Calculations on CeBiBr6 (space group C2/m) with r2SCAN+rVV10 yield an effective mass of electrons of 9.90 m₀. With r2SCAN+rVV10, we obtain for Sr2TeAt2 (space group P-3m1) an effective mass of electrons of 0.51 m₀. With r2SCAN, we obtain for Nd₂(HPO₃)₃·H₂O (space group P2₁/c, No. 14) an effective mass of electrons of 8.40 m₀. Calculations on dicalcium germanate (space group Fddd, No. 70) with r2SCAN yield an effective mass of electrons of 0.44 m₀. With r2SCAN, we obtain for Ta₂Ni₃Se₈ (space group Pbam, No. 55) an effective mass of electrons of 0.64 m₀. Calculations on KZrVO5 (space group C2/c) with r2SCAN yield an effective mass of electrons of 1.30 m₀. Calculations on In₂GaNpCl₆ (space group R3, No. 146) with r2SCAN+rVV10 yield an effective mass of electrons of 15.00 m₀. With r2SCAN+rVV10, we obtain for C₁₄H₁₂N₂O₃ (space group P-1, No. 2) an effective mass of electrons of 4.30 m₀.